Simulation summary

glassy SiO_x at x = 1.75 (Si40O70 structural model), reaction Si-Si + HCl → Si-Cl + H-Si of one molecule with one Si-Si bond, saddle point, typical Si–Si bond of 2.38 Å (attacked Si: 3 O, 1 Si, leaving Si: 3 O, 1 Si at 107°, 108°, 118° to the bond)
functional: r2SCAN+rVV10
remark: the glass is a bond-switching model; other bonds change too
imaginary frequency ω_i of the unstable mode in an otherwise rigid glass: 853 cm⁻¹
d(Si_attacked–Si_leaving): 2.75 Å
distance of the molecule's chlorine atom from the attacked silicon atom: 2.79 Å
distance d(Cl–H) between the molecule's Cl and the H being transferred: 1.76 Å
Si···H distance (leaving atom to transferred atom): 1.87 Å

amorphous As2Se3 network, reaction Se-Se + H2O → Se-OH + H-Se of one molecule with one Se-Se bond, at one 2.36 Å bond picked for a low product, with the attacked Se bonded to 1 Se and 1 As, and the leaving Se to 1 Se and 1 As at an angle of 108° to the bond, at the transition state
functional: r2SCAN+rVV10
remark: a learned potential made the glass; other bonds change too; the highest of 2 saddles; a higher saddle may lie on the way
imaginary frequency ω_i of the unstable mode in an otherwise rigid glass: 382 cm⁻¹
d(Se_attacked–Se_leaving): 2.39 Å
distance of the molecule's oxygen atom from the attacked selenium atom: 2.94 Å
distance d(O–H) between the molecule's O and the H being transferred: 1.60 Å
Se···H distance (leaving atom to transferred atom): 1.58 Å

porous organosilicate glass (SiCOH) with a CH3:Si ratio of 2:3 (Si27C18O45H54 model), reaction Si-CH3 + CH3OH → Si-OCH3 + CH4 of one molecule with one Si-CH3 bond, transition state for one representative 1.83 Å Si–C bond, attacked Si coordinated by 3 O and 1 C, leaving C by 3 H and 1 Si at 110°, 110° and 112° to that bond
functional: r2SCAN+rVV10
remark: the glass is a bond-switching model
imaginary frequency ω_i of the unstable mode in an otherwise rigid glass: 1080 cm⁻¹
distance of the departing carbon atom from the attacked silicon atom: 2.19 Å
distance of the molecule's oxygen atom from the attacked silicon atom: 1.81 Å
distance d(O–H) between the molecule's O and the H being transferred: 1.22 Å
C···H distance (leaving atom to transferred atom): 1.35 Å

amorphous InGaZnO4 network, reaction Zn-O + H2 → Zn-H + H-O of one molecule with one Zn-O bond, at one 1.97 Å bond picked for a low transition state, with the attacked Zn bonded to 4 O, and the leaving O to 2 Zn and 2 In at angles of 84°, 113° and 166° to the bond, at the transition state
functional: r2SCAN+rVV10
remark: a learned potential made the glass; reducing the cations instead may be far more favourable
imaginary frequency ω_i of the unstable mode in an otherwise rigid glass: 529 cm⁻¹
distance of the departing oxygen atom from the attacked zinc atom: 2.75 Å
Zn–H attack distance (target atom to the attacking atom of the molecule): 1.87 Å
distance between the molecule's attacking and transferred hydrogen atoms: 0.88 Å
O···H distance (leaving atom to transferred atom): 1.39 Å

hydrogenated amorphous silicon carbonitride (SiCN:H) with 21% H (modelled as Si46N32C26H28), reaction Si-H + HCl → Si-Cl + H2 of one molecule with one Si-H bond, at one 1.5 Å bond picked as typical, with the attacked Si bonded to H at 1.50, C at 1.78, C at 1.82 and C at 1.97 Å, and the leaving H to 1 Si, at the transition state
functional: r2SCAN+rVV10
remark: the glass is a bond-switching model; other bonds change too
imaginary frequency ω_i of the unstable mode in an otherwise rigid glass: 145 cm⁻¹
distance of the departing hydrogen atom from the attacked silicon atom: 2.27 Å
distance of the molecule's chlorine atom from the attacked silicon atom: 3.12 Å
distance d(Cl–H) between the molecule's Cl and the H being transferred: 2.11 Å
H–H distance between the leaving and transferred atoms: 0.77 Å

amorphous MgSiO3 network, reaction Si-O + H2 → Si-H + H-O of one molecule with one Si-O bond, one 1.56 Å bond selected for a low-lying TS, attacked Si [4 O], leaving O [1 Si, 1 Mg], angle 144° to the bond, at the saddle point
functional: r2SCAN+rVV10
remark: a learned potential made the glass; the attacked bond doesn't fully break
imaginary frequency ω_i of the unstable mode in an otherwise rigid glass: 538 cm⁻¹
distance of the departing oxygen atom from the attacked silicon atom: 1.66 Å
Si–H attack distance (target atom to the attacking atom of the molecule): 2.06 Å
distance between the molecule's attacking and transferred hydrogen atoms: 1.34 Å
O···H distance (leaving atom to transferred atom): 1.05 Å

amorphous ZnSnO3, reaction Zn-O + NH3 → Zn-NH2 + H-O of one molecule with one Zn-O bond, at one 2.09 Å bond picked as typical, with the attacked Zn bonded to 4 O, and the leaving O to 2 Sn and 1 Zn at angles of 95° and 140° to the bond, at the transition state
functional: r2SCAN+rVV10
remark: a learned potential made the glass; other bonds change too
imaginary frequency ω_i of the unstable mode in an otherwise rigid glass: 518 cm⁻¹
distance of the departing oxygen atom from the attacked zinc atom: 3.07 Å
distance of the molecule's nitrogen atom from the attacked zinc atom: 2.00 Å
distance d(N–H) between the molecule's N and the H being transferred: 1.41 Å
O···H distance (leaving atom to transferred atom): 1.14 Å

amorphous Ta2O5 network, reaction Ta-O + HBr → Ta-Br + H-O of one molecule with one Ta-O bond, at one 1.9 Å bond picked for a low transition state and for a low product, with the attacked Ta bonded to 5 O, and the leaving O to 2 Ta at an angle of 147° to the bond, at the transition state
functional: r2SCAN+rVV10
remark: a learned potential made the glass; the attacked bond doesn't fully break
imaginary frequency ω_i of the unstable mode in an otherwise rigid glass: 232 cm⁻¹
distance of the departing oxygen atom from the attacked tantalum atom: 1.96 Å
distance of the molecule's bromine atom from the attacked tantalum atom: 3.20 Å
distance d(Br–H) between the molecule's Br and the H being transferred: 1.53 Å
O···H distance (leaving atom to transferred atom): 1.48 Å